DFT results

Ir(111)-(2×2)-O (θ = 1/4, fcc sites), surface Ir atom (bonded to 9 Ir, and to Al of the adsorbate; 1.2 Å below the adsorbate-free surface's top heavy atom) beside reacted AlMe2(OiPr) (split into C4H10AlO (on Ir and O) and CH3 (on O)), surface concentration Γ = 0.98 nm⁻² by r2SCAN on r2SCAN+rVV10 geometries (remark: other products may be lower) => initial-state Bader charge of Ir (no core hole) -0.56 e, Ir Bader charge (core-hole state, incl. hole charge) -0.67 e
N on O's site in amorphous InGaZnO4 of low density (4.75 g/cm³), at an O site originally bonded to Zn at 2.06 Å, In at 2.07 Å, In at 2.09 Å by DD-PBE0 (remark: a learned potential made the glass; not checked against measurements, and a related check on crystals missed; one site in one model) => energy of the oxygen vacancy filling reaction with half a molecule of N$_2$ (defect charge 0 unfilled and -1 filled, Fermi level at the conduction band minimum, negative if favoured) 0.61 eV, energy of the oxygen vacancy filling reaction with half a molecule of N$_2$ (defect charge +2 unfilled and -1 filled, Fermi level at the conduction band minimum, negative if favoured) -1.79 eV
gas-phase reaction WCl5 + cyclo[OSiH2OSiH2] → W(OSiH2OSiH2Cl)Cl4, second reactant: a molecular model of a siloxane ring of two Si; surface modeled: silica by r2SCAN-D4//ωB97X-D3(BJ) (remark: not checked against measurements; strong spin-orbit coupling is left out) => Δ$_r$H(298 K) -156.9 kJ mol⁻¹
surface reaction cyclo[C(CHC)CCCHCHCH](a) → CCHCHCHC(C)CHC(a) on the Ru(0001) facet by RPBE//rev-vdW-DF2 => barrier height from the adsorbed reactant to the transition state 0.96 eV
gas-phase oxidative addition of H$_2$ to Ru(C$_6$H$_6$) to form RuH$_2$(C$_6$H$_6$) by PW6B95-D3(BJ)//ωB97X-D3(BJ) (ωB97X-V for some structures) (remark: the same calculation in ωB97M-V missed its lab check on activation energies; DFT didn't confirm the whole path) => enthalpy change from the isolated reactants to the transition state of step 2 of 2 on the S = 1 surface at 298 K -43.8 kJ mol⁻¹
c-BAs, boron-site carbon (C$_{B}$) by r²SCAN => number of unpaired electrons (q = +1) 0.0, number of unpaired electrons (q = 0) 1, C local moment for q = 0 (PAW sphere) 0.14 μ_B
bond scission of adsorbed CH$_2$CH that gives CH$_2$* and CH* on Si-terminated WSi$_2$(112) with the tetragonal crystal structure by harmonic transition-state theory on r2SCAN+rVV10//rev-vdW-DF2 (remark: the same calculation in rev-vdW-DF2 missed its lab check on barriers; the surface itself rearranges) => base-10 logarithm of the forward reaction rate constant in s⁻¹ at 200 °C 5.2, base-10 logarithm of the forward reaction rate constant in s⁻¹ at 300 °C 6.6, base-10 logarithm of the forward reaction rate constant in s⁻¹ at 400 °C 7.6, log10 k$_b$ (s⁻¹ per site, unit coverages) at 300 °C 1.9
Si-H-terminated α-cristobalite SiO$_2$(101) (4.9 groups/nm²), reaction BuSH → SBu* + H* (by S-H scission, opening one of the surface's Si-O bonds; BuSH = butanethiol), 1.63 nm² supercell by optB88-vdW//r2SCAN+rVV10 (remark: r2SCAN+rVV10 missed its lab check on barriers) => activation energy E$_a$ referenced to the adsorbed state 1.75 eV, apparent barrier (transition state vs. separated reactants) 1.19 eV
gas-phase reaction Ti(iBu)Cl3 → TiCl3 + iBu by a collision-limit estimate on r2SCAN-D4//PBE0-D3(BJ) (remark: not checked against measurements) => upper bound on log10(k∞/s⁻¹) at 200 °C -3.8, upper bound on log10(k∞/s⁻¹) at 300 °C 0.3, upper bound on log10(k∞/s⁻¹) at 400 °C 3.2
a-Al$_2$O$_3$ with a surface OH coverage of 7.2 per nm², reaction OH* + Hacac → acac* + H2O (Hacac = acetylacetone (enol)), 1.11 nm² supercell by r2SCAN+rVV10 (remark: one patch of a glass that a learned potential made; the slab has a lower form) => d$_{TS}$(H–O) of the bond formed in the reaction 0.99 Å, d$_{TS}$(Al–O) of the bond formed in the reaction 2.44 Å, d$_{TS}$(O–H) of the bond cleaved in the reaction 1.65 Å, d$_{TS}$(Al–O) of the bond cleaved in the reaction 1.91 Å, lower limit of the transition-state imaginary frequency 148 1/cm, zero-point energy of the transition state less that of the separated reactants 0.07 eV
surface reaction COOH_ads → CO$_2$_ads + H_ads on single-crystal Co(0001) by optB88-vdW//rev-vdW-DF2 (remark: not checked against measurements) => energy of reaction with all species adsorbed separately -0.21 eV
a-Ta$_2$O$_5$ with a surface OH coverage of 4.7 per nm², reaction EtOH → OEt* + H* (by O-H scission; EtOH = ethanol), 1.27 nm² supercell by rev-vdW-DF2//r2SCAN+rVV10 (remark: r2SCAN+rVV10 missed its lab check on barriers; a lower path may exist; one patch of a glass that a learned potential made; the slab has a lower form) => activation energy E$_a$ referenced to the adsorbed state 0.66 eV, apparent barrier (transition state vs. separated reactants) -0.39 eV